Computed values

Task: estimate the PBEsol+DMFT result for TiW$_{2}$Ta$_{2}$ in C2/m, No. 12.
Answer: maximum dynamically screened moment of a d shell in the paramagnetic state 0.188 Bohr magnetons, largest instantaneous d-shell magnetic moment 1.607 Bohr magnetons and QP mass enhancement 1.063

Q: What does PBEsol+DMFT give for Co$_{2}$YGe$_{2}$ in I4/mmm, No. 139 ((001) biaxial strain, ε = +1.5%)?
A: The maximum dynamically screened moment of a d shell in the paramagnetic state is 0.260 Bohr magnetons, the largest instantaneous d-shell magnetic moment is 1.420 Bohr magnetons and the QP mass enhancement is 1.413.

Q: What does PBEsol+DMFT give for Mo$_{3}$NiSe$_{8}$ in R$\bar{3}$, No. 148?
A: The maximum dynamically screened moment of a d shell in the paramagnetic state is 1.422 Bohr magnetons and the largest instantaneous d-shell magnetic moment is 2.210 Bohr magnetons.

Task: estimate the PBEsol+DMFT result for VZn$_{2}$O$_{4}$ in Fd$\bar{3}$m, No. 227.
Answer: maximum dynamically screened moment of a d shell in the paramagnetic state 0.970 Bohr magnetons and largest instantaneous d-shell magnetic moment 1.550 Bohr magnetons

Task: estimate the PBEsol+DMFT result for CdMnIn$_{2}$F$_{6}$ in Fm$\bar{3}$m, No. 225 (lattice parameters set to In$_{2}$MnZnF$_{6}$ values).
Answer: maximum dynamically screened moment of a d shell in the paramagnetic state 4.879 Bohr magnetons and largest instantaneous d-shell magnetic moment 4.891 Bohr magnetons

Q: What does PBEsol+DMFT give for PbNiScLi in F$\bar{4}$3m, No. 216?
A: The maximum dynamically screened moment of a d shell in the paramagnetic state is 0.008 Bohr magnetons and the largest instantaneous d-shell magnetic moment is 0.966 Bohr magnetons.

Q: What does PBEsol+DMFT give for Mn5Si in Cmmm?
A: The maximum dynamically screened moment of a d shell in the paramagnetic state is 2.405 Bohr magnetons and the largest instantaneous d-shell magnetic moment is 2.849 Bohr magnetons.

Q: What does PBEsol+DMFT give for Cs2MoOBr5 in I4mm (on the lattice of Cs2MoOCl5)?
A: The maximum dynamically screened moment of a d shell in the paramagnetic state is 0.921 Bohr magnetons and the largest instantaneous d-shell magnetic moment is 1.758 Bohr magnetons.